Simulation summary

LDA gives NbTaLi$_{2}$O$_{6}$ in No. 148 (+1.2% equibiaxial strain in (0001)) an energy relative to the unstrained cell of 2.316 meV/atom and a mean in-plane stress, positive in tension of 3.005 GPa.